Simulation summary

r2SCAN on r2SCAN+rVV10 geometries run on silicon oxycarbide (amorphous, 9 at% C, 0 at% H, model formula Si₄₂C₁₀O₆₄), reaction Si-C + HBr → Si-Br + H-C of one molecule with one Si-C bond, lowest among the bonds of this kind examined (remark: the same calculation in r2SCAN+rVV10 missed its lab check on reaction energies; the glass is a bond-switching model) finished: overall reaction energy from the free gas molecule and guest-free glass to the product (negative if downhill) = -2.11 eV
rev-vdW-DF2 run on elementary step BH₂OC(CF₃)(CHC(CF₃)(O))* → BH₂* + hfac* over Ir(111), hfac: hexafluoroacetylacetonate (remark: not checked against measurements; a bond is so stretched that an adsorbate may be little more than its pieces; a lower, chelated state may have been missed) finished: reaction energy for separately adsorbed reactants and products = 0.33 eV
rev-vdW-DF2 run on *CH₃I → *CH₃ + *I on Mo₅Si₃(110) (Si-terminated) (remark: not checked against measurements) finished: reaction energy for separately adsorbed reactants and products = -1.62 eV
rev-vdW-DF2 run on reaction Rh(MeCp)* → Rh(cyclo[C(CH2)CHCHCHCH])* + H* on Rh(100) (remark: this method puts whole depositions too far uphill; a ligand is bound by another atom than usual; an adsorbate's ring lies on the surface, and has nearly left its metal) finished: reaction energy for separately adsorbed reactants and products = -0.45 eV
r2SCAN+rVV10 run on RuAl(110) at a terrace F density of 1.0 per nm², etch step *RuF3 + *F → RuF4(g) (the Ru is an adatom, and takes F from the terrace), A = 1.00 nm² per surface cell (remark: not checked against measurements; its electronic state is in doubt; r2SCAN+rVV10's magnetism here may be an artefact) finished: reaction energy excluding product desorption = 1.07 eV
r2SCAN+rVV10//rev-vdW-DF2 run on elementary step ZrHBr₃* → ZrBr₃* + H* on D0₂₃-type ZrAl₃(110) with Al termination (remark: this method puts whole depositions too far uphill) finished: reaction energy for separately adsorbed reactants and products = 0.59 eV
RPBE//rev-vdW-DF2 run on reaction SiH₂Cl₂* → SiHCl₂* + H* on Ni-terminated δ-Ni₂Si(100) (axes b < a < c) precovered with 5.7 CO per nm², lateral cell area: 1.05 nm² (remark: not checked against measurements; the layer rearranges into a higher form than its reference, and a lower one may exist; an adsorbed state may be short-lived) finished: reaction energy for separately adsorbed reactants and products = 0.02 eV
rev-vdW-DF2 run on reaction Hf(N(CH3)2)3(Cp)* → Hf(CH3NCH2)(N(CH3)2)2(Cp)* + H* on Hf/N-terminated HfN(100) (remark: this method puts whole depositions too far uphill) finished: reaction energy for separately adsorbed reactants and products = -0.85 eV
rev-vdW-DF2 run on Ti(CH₃)Cl₃* + SiH₃* → Ti(CH₃)Cl₂* + SiH₃Cl* step on the (0001) surface of Ti₅Si₃ with mixed Si/Ti termination (remark: this method puts whole depositions too far uphill; the program warned about an electronic state) finished: reaction energy for separately adsorbed reactants and products = -0.39 eV
RPBE//r2SCAN+rVV10 run on SiO₂(0001) (α-quartz, bare, siloxane termination), reaction AlMe3 → AlMe2* + Me* (dissociative adsorption), lateral cell size 1.44 nm² (remark: not checked against measurements; another bond may react more easily; may be largely strain) finished: product energy relative to the isolated reactants = 3.07 eV
optB88-vdW//rev-vdW-DF2 run on elementary step SiH₂Cl₂* → SiHCl₂* + H* on CoSi₂(111) (Si termination) with 1,4-diisopropyl-1,4-diazabutadiene pre-adsorbed at 0.7 per nm², 1.49 nm² cell, iPr-dad: 1,4-diisopropyl-1,4-diazabutadiene (remark: not checked against measurements) finished: reaction energy for separately adsorbed reactants and products = -0.98 eV
rev-vdW-DF2//r2SCAN+rVV10 run on otherwise H-covered AlN(0001), reaction AlCl3(g) + NH2* → NH(AlCl2)* + HCl(g) (exchange with a surface group; the two bonds swap partners) at a surface Al atom, H on three top atoms in four, a neighbouring Al bears H, 1.00 nm² cell (remark: not checked against measurements; the surface rearranged as it relaxed) finished: ΔE_rxn from the separated reactants to the separated products = -0.49 eV
HSE06-D3(BJ)//r2SCAN+rVV10 run on otherwise clean (101̄0)-oriented GaN surface, reaction H* + H* → H2(g) (recombinative desorption) at two bonded surface atoms (Sc-H and N-H), lateral cell area of 1.32 nm² (remark: not checked against measurements) finished: ΔE_rxn (separated products) = 1.04 eV, surface reaction energy excluding product desorption = 0.75 eV, ΔE_des of the gaseous product = 0.29 eV
HSE06-D3(BJ)//r2SCAN+rVV10 run on amorphous Si3N4 with 4.3 F and 4.3 NH per nm², etch step (*N)3SiF + H(g) → (*N)2SiHF + *N• (H• breaking the Si-N back bond, from the Si side), at a site with one Si that starts bonded to F at 1.58, N at 1.73, N at 1.77 and N at 1.80 Å, whose 1.80 Å bond breaks, 1.16 nm² cell (remark: not checked against measurements; its edge-sharing tetrahedra may be unusually reactive; one patch of a glass that a learned potential made; one site of one small amorphous model; the surface is metastable, as it has a lower form) finished: ΔE (separated reactants → product) = -0.40 eV
optB88-vdW//rev-vdW-DF2 run on reaction iPr-amd* → CH3CH(CH3)NC(CH2)NCH(CH3)CH3* + H* on Al/Cu-terminated η2-CuAl(001) (axes b < c < a), iPr-amd: N,N'-diisopropylacetamidinate (remark: not checked against measurements) finished: reaction energy for separately adsorbed reactants and products = 0.31 eV
RPBE//r2SCAN+rVV10 run on unpassivated a-InGaZnO₄ surface, reaction WF6 → WF5* + F* (dissociative adsorption), lateral cell size 1.16 nm² (remark: not checked against measurements; a surface atom is also pulled from its site; one patch of a glass that a learned potential made) finished: ΔE from isolated reactants to the product in its lowest-energy configuration found = -1.44 eV
RPBE//rev-vdW-DF2 run on dissociation of SiBrI₃* into SiI₃* and Br* on Si-terminated hexagonal MoSi₂(101̄1) (remark: not checked against measurements; the surface itself rearranges; an adsorbate has partly split) finished: reaction energy for separately adsorbed reactants and products = -0.74 eV
rev-vdW-DF2 run on reaction HfCpCl3* + H* → HfCl3* + CpH* on Si-terminated HfSi(210) (axes b < c < a) (remark: this method puts whole depositions too far uphill) finished: reaction energy for separately adsorbed reactants and products = 0.60 eV
RPBE//rev-vdW-DF2 run on HI(ads) → H(ads) + I(ads) on TaSi₂(101̄2) (Si termination) with 6.5 I nm⁻² preadsorbed, lateral cell area: 1.53 nm² (remark: not checked against measurements; the surface itself rearranges; an adsorbed state may be short-lived; the search may have missed a lower arrangement of the layer) finished: reaction energy for separately adsorbed reactants and products = 0.81 eV
optB88-vdW//rev-vdW-DF2 run on reaction Ni(iPr-dad)* → Ni(CH3CH(CH2)NCHCHNCH(CH3)CH3)* + H* on Al-terminated NiAl(100), iPr-dad: 1,4-diisopropyl-1,4-diazabutadiene (remark: this method puts whole depositions too far uphill) finished: reaction energy for separately adsorbed reactants and products = -0.77 eV
optB88-vdW//rev-vdW-DF2 run on surface reaction SiBr₃CH₃* → SiBr₃* + CH₃* on the Si termination of TiSi(210) indexed with b < c < a (remark: not checked against measurements) finished: reaction energy for separately adsorbed reactants and products = -0.71 eV
rev-vdW-DF2 run on reaction Ta(NH3)(Cp)* → Ta(NH2)(Cp)* + H* on N-terminated ε-TaN(10-11) (remark: this method puts whole depositions too far uphill) finished: reaction energy for separately adsorbed reactants and products = -1.41 eV
r2SCAN+rVV10//rev-vdW-DF2 run on the reaction Ru(C2H5)Cp(CO)2* + O* → Ru(C2H4)Cp(CO)2* + OH* on Ru(10-11) (remark: this method puts whole depositions too far uphill; a ligand is bound by another atom than usual; an adsorbate's ring lies on the surface, and has nearly left its metal) finished: reaction energy for separately adsorbed reactants and products = -1.21 eV
rev-vdW-DF2 run on CH₃CH₂I(ads) → CH₃CHI(ads) + H(ads) on Mo(110) at an O precoverage of 10.7 nm⁻², lateral cell area: 1.12 nm² (remark: not checked against measurements; the layer rearranges into a higher form than its reference, and a lower one may exist; an adsorbed state may be short-lived; the layer rearranges into a lower form than its reference; the layer has a lower arrangement that the search missed) finished: reaction energy for separately adsorbed reactants and products = 0.33 eV